Task: estimate the BEEF-vdW result for a neutral missing In atom (next to 1 As and 3 Sb) in InGa2AsSb2 [Pm] (supercell size: 24 atoms, reference: pure elements) (remark: doubtful: it includes the strain energy of another functional's geometry).
Answer: formation energy E_f 1.14 eV

Q: What does vdW-DF-cx give for a (111)-oriented Ir6Al2B surface [Fm-3m] (18.1 Å thin film)?
A: The work function φ is 5.13 eV.